At the HSE06 on r2SCAN geometries level, an O atom (neighbours Ga at 1.80 Å (which has 3 O), Zn at 1.89 Å (4 O), Zn at 1.96 Å (4 O); 2.88 Å from the defect) at an O vacancy holding one H (charge 0; as H on metal; the missing O was bonded to 1 Ga and 3 Zn; nearest metals Ga at 1.6 Å, Zn at 1.8 Å, Zn at 2.2 Å, Zn at 3.7 Å and Zn at 3.8 Å) in amorphous InGaZnO4 of low density (4.75 g/cm³) (remark: a learned potential made the glass; this form is never the stable one in HSE06) shows a s-projected atomic spin population (PAW sphere) of 0.008 electrons and a p-electron spin moment of the atom within its PAW sphere of 0.077 electrons.